Simulation summary

Compound, Symmetry, Functional, Remark, Result
GeBi2Te4 on HfS2, -, HSE06 with r²SCAN's spin-orbit shift, -, calculated bandgap of HfS2 2.01 eV
Rb2LaNb2O7Cl, P4/mmm, r2SCAN meta-GGA, -, formation enthalpy -2.95 eV per atom
film of cubic Co2MnSi(110) on cubic Ge(110), -, r²SCAN+rVV10 with HSE06 band edges, this method failed a lab check: a barrier's change between two metals on one substrate, electron barrier height 0.455 eV; hole barrier height 0.216 eV
Pb on a GaSb(110) substrate, -, r²SCAN with HSE06 band edges, this method failed a lab check: a barrier's change between two contacts on one III–V crystal; this method failed a lab check: a barrier's change between two nitrides or other such compounds on Si or Ge, electron barrier height 0.523 eV; hole barrier height 0.0141 eV